Calculated properties

| compound | symmetry | case | method | remark | result |
|---|---|---|---|---|---|
| Cu-Al compound CuAl | P$\bar{6}$m2, no. 187 | - | DFT (PBEsol) | - | density of states within about 0.2 eV of the Fermi energy 0.245 states/eV per atom; average band velocity magnitude at E$_{F}$ 8.507 10⁵ m/s |
| Rh2Sb | Fm-3m | - | optB86b-vdW | - | density of states within about 0.2 eV of the Fermi energy 0.426 states/eV per atom; average band velocity magnitude at E$_{F}$ 6.917 10⁵ m/s; VRH shear modulus G 52.65 GPa; modulus of elasticity (Hill average) 143.2 GPa; elastic stiffness c11 250.9 GPa; elastic stiffness c12 130.6 GPa |
| CsKCr$_{4}$As$_{4}$ (cesium potassium chromium arsenide) | C2/m, no. 12 | P = 3 GPa | DFT-LDA | - | density of states within about 0.2 eV of the Fermi energy 0.314 states/eV per atom |
| ordered Hf$_{0.2}$Zr$_{0.8}$N | I4/m, no. 87 | - | revPBE | - | density of states within about 0.2 eV of the Fermi energy 0.350 states/eV per atom; VRH shear modulus G 143.6 GPa; modulus of elasticity (Hill average) 358.4 GPa; elastic stiffness c11 471.8 GPa; elastic stiffness c12 135.4 GPa; elastic stiffness c13 104.1 GPa |
| Ta$_{2}$TiVC$_{4}$ (tantalum titanium vanadium carbide) | P2/m, no. 10 | (001)-plane biaxial strain: +3%, cell clamped out of plane | LDA (VWN) | - | density of states within about 0.2 eV of the Fermi energy 0.435 states/eV per atom |
| 1T-PdTe$_{2}$ | - | - | DFT (PBEsol) | - | density of states within about 0.2 eV of the Fermi energy 0.463 states/eV per atom; average band velocity magnitude at E$_{F}$ 7.116 10⁵ m/s |
| Pb$_{2}$ZrNbO$_{6}$ (lead zirconium niobium oxide) | P4mm, no. 99 | - | rSCAN | - | density of states within about 0.2 eV of the Fermi energy 0.255 states/eV per atom |
| AlHf$_{4}$SiC$_{2}$ | Pm, no. 6 | P = 20 GPa | AM05 | - | density of states within about 0.2 eV of the Fermi energy 0.251 states/eV per atom |
| ordered Hf$_{0.8}$Zr$_{0.2}$C | R$\bar{3}$m, no. 166 | -1% biaxial strain parallel to (0001) | DFT (PBEsol) | - | density of states within about 0.2 eV of the Fermi energy 0.146 states/eV per atom |
| Fe-Co-Pd-Ni compound Fe$_{5}$Co$_{2}$PdNi$_{2}$ | P4/mmm, no. 123 | P = 6 GPa | r2SCAN meta-GGA | - | density of states within about 0.2 eV of the Fermi energy 0.939 states/eV per atom; degree of spin polarisation around E$_{F}$ -71.82 %; maximum site-projected spin moment 3.154 μB |
| Pt3Cu | Pmmm | -2.4% uniaxial strain along [001] | DFT (PBE) | - | density of states within about 0.2 eV of the Fermi energy 1.309 states/eV per atom; average band velocity magnitude at E$_{F}$ 2.764 10⁵ m/s; energy relative to the unstrained structure 6.384 meV/atom |
| In$_{2}$NP | P$\bar{6}$m2, no. 187 | - | PBE+rVV10L | doubtful | density of states within about 0.2 eV of the Fermi energy 0.188 states/eV per atom |